HSE06 predicts that the cesium samarium cadmium selenide CsSmCdSe3 [No. 63] (remark: 4f levels left out) has a calculated band gap Eg of 3.04 eV. As measured, CsSmCdSe3 (Cmcm) has a band gap of 2.47 eV (single crystal, (010) face).
MS2 predicts that Pt3Cu intermetallic [No. 65] has a calculated band gap Eg of 0.00 eV.
r2SCAN gives the praseodymium thallium nitride Pr3TlN [No. 221] (remark: 4f levels left out) a calculated band gap Eg of 0.00 eV.
HSE06 gives the magnesium zirconium molybdenum oxide MgZrMo3O12 [No. 33] a calculated band gap Eg of 4.98 eV.
HSE06 predicts that Pb4Bi2Se7 [R-3m] has a calculated band gap Eg of 0.89 eV.
HSE06+D3 gives MgZnC8O8N12H20Cl4 [No. 2] a calculated band gap Eg of 6.28 eV.
r²SCAN+rVV10 predicts that MgV2Ru3 intermetallic [No. 164] has a calculated band gap Eg of 0.00 eV.
r²SCANh gives Be16Si16As31P [No. 5] a calculated band gap Eg of 1.77 eV.
HSE06 gives the manganese titanium tin oxide MnTi16Sn3O40 [No. 1] a calculated band gap Eg of 2.57 eV.
HSE06 predicts that TaRu2 intermetallic [No. 62] has a calculated band gap Eg of 0.00 eV.
r²SCANh predicts that RuGa3 intermetallic [No. 136] has a calculated band gap Eg of 0.97 eV.
r²SCAN+rVV10 gives Zn2AgBO4 [No. 31] a calculated band gap Eg of 1.25 eV.